Crystal & Space group & System & Functional & Remark & Result \\
\hline
NbN & No. 187 & Mn dissolved, chemical-potential range limited by precipitation of the pure elements or by vacancies forming spontaneously, without other compounds as competing phases & r²SCAN & this method missed its lab check; this route is in doubt & equilibrium activation energy Q for diffusion via N vacancies in the Nb-rich limit, measured from its lowest-energy site 7.85 eV; activation energy for N-vacancy-mediated diffusion at equilibrium under N-rich conditions, referenced to the most stable site 15.82 eV \\
VN & No. 187 & Os dissolved, chemical-potential range limited by precipitation of the pure elements or by vacancies forming spontaneously, without other compounds as competing phases & optB86b-vdW on r²SCAN geometries & the same calculation in r2SCAN missed its lab check; this route is in doubt & equilibrium activation energy for diffusion by the N vacancy mechanism, relative to its most stable site (V-rich limit) 7.55 eV; activation energy for N-vacancy-mediated diffusion at equilibrium under N-rich conditions, referenced to the most stable site 15.76 eV \\